crystal  space group  system  theory  remark  result
α-quartz SiO2  P3221  Hf on Si's site next to Zr on Si's site, charge +1, spin 1/2, about C1 symmetry, nucleus: O with 1 Si at 1.62 Å and 1 Zr at 1.93 Å, 2.48 Å from the atom with the most spin  r2SCAN on HSE06 geometries  in a test radical the isotropic part was over 25% off the all-electron value  isotropic ¹⁷O hyperfine coupling a -23.6 MHz; axial ¹⁷O hyperfine coupling b (A∥ = a + 2b) -14.9 MHz
the aqueous cleavage of the Si-Ge bond of SiH2-Ge on an edge of a ten-atom cage cut from silicon and capped with H, as on a (100) face, with Si elsewhere (a cluster model of SiGe) by HF  -  3 further explicit waters, etchant at 1 mol/L, associative path  ωB97M-V/SMD//B3LYP-D4  this method missed its lab check  Gibbs energy of the reactant complex relative to the separated reactants (25 °C) 27.3 kJ/mol; Gibbs energy of the first transition state relative to the separated reactants (Si-F forms and H transfer, 25 °C) 76.1 kJ/mol; Gibbs energy of the first intermediate relative to the separated reactants (adduct, 25 °C) 73.1 kJ/mol; Gibbs energy of the second intermediate relative to the separated reactants (with the bond broken and a new group on the center, 25 °C) 77.4 kJ/mol; Gibbs energy of the third transition state relative to the separated reactants (2 H transfers, 25 °C) 77.7 kJ/mol; Gibbs energy of the product complex relative to the separated reactants (25 °C) -20.0 kJ/mol